Compound & Case & Theory & Remark & Total electron ionization cross section at 50 eV [Å²] & Total electron ionization cross section at 70 eV [Å²] & Total electron ionization cross section at 100 eV [Å²] & Total electron ionization cross section at 200 eV [Å²] & Total electron ionization cross section at 500 eV [Å²] & Total electron ionization cross section at 1000 eV [Å²] \\
\hline
gaseous SrCp & name: (cyclopentadienyl)strontium & binary-encounter-Bethe (BEB) theory on G0W0 levels//ωB97X-D3(BJ) & not checked against measurements & 17.4 & 17.2 & 16.0 & 11.9 & 6.72 & 4.01 \\
gaseous HfF(NH3) & name: amminefluorohafnium & binary-encounter-Bethe (BEB) theory on G0W0 levels//ωB97X-D3(BJ) & not checked against measurements & 11.5 & 11.5 & 10.9 & 8.47 & 4.97 & 3.02 \\
gaseous Ru(CO)2(PH3) & name: dicarbonyl(phosphine)ruthenium & binary-encounter-Bethe (BEB) theory on G0W0 levels//ωB97X-D3(BJ) & not checked against measurements & 17.9 & 18.8 & 18.4 & 14.8 & 8.79 & 5.36 \\
gaseous VCl & name: vanadium monochloride & binary-encounter-Bethe (BEB) theory on G0W0 levels//ωB97X-D3(BJ) & not checked against measurements & 8.44 & 8.68 & 8.35 & 6.64 & 3.95 & 2.41 \\
gaseous VCp(OH) & name: (cyclopentadienyl)(hydroxo)vanadium & binary-encounter-Bethe (BEB) theory on Hartree-Fock orbitals with an ωB97M-V threshold & not checked against measurements & 14.9 & 16.0 & 15.8 & 12.9 & 7.77 & 4.77 \\
gaseous MgH & name: magnesium monohydride & binary-encounter-Bethe (BEB) theory on G0W0 levels//ωB97X-D3(BJ) & not checked against measurements & 4.62 & 4.19 & 3.59 & 2.40 & 1.24 & 0.710 \\
gaseous MoCpMe(CO) & name: carbonyl(cyclopentadienyl)(methyl)molybdenum & binary-encounter-Bethe (BEB) theory on G0W0 levels//ωB97X-D3(BJ) & not checked against measurements; a ground state's spin is unsure & 24.0 & 25.1 & 24.3 & 19.2 & 11.3 & 6.84 \\
gaseous VEt4 & name: tetraethylvanadium & binary-encounter-Bethe (BEB) theory on G0W0 levels//ωB97X-D3(BJ) & not checked against measurements & 28.9 & 30.3 & 29.3 & 23.0 & 13.4 & 8.13 \\
gaseous Ca(O2CH) & name: (formato)calcium & binary-encounter-Bethe (BEB) theory on G0W0 levels//ωB97X-D3(BJ) & not checked against measurements & 8.90 & 9.04 & 8.62 & 6.79 & 4.02 & 2.45 \\
gaseous TiMeF & name: fluoro(methyl)titanium & binary-encounter-Bethe (BEB) theory on G0W0 levels//ωB97X-D3(BJ) & not checked against measurements & 8.32 & 8.88 & 8.81 & 7.28 & 4.45 & 2.75 \\
gaseous MoCl2(PMe3)2 & name: dichlorobis(trimethylphosphine)molybdenum & binary-encounter-Bethe (BEB) theory on G0W0 levels//ωB97X-D3(BJ) & not checked against measurements; a ground state's spin is unsure & 41.8 & 42.8 & 40.6 & 31.0 & 17.7 & 10.6 \\
gaseous CoH(chd) & name: (1,3-cyclohexadiene)hydridocobalt & binary-encounter-Bethe (BEB) theory on G0W0 levels//ωB97X-D3(BJ) & not checked against measurements & 18.2 & 19.5 & 19.3 & 15.9 & 9.80 & 6.08 \\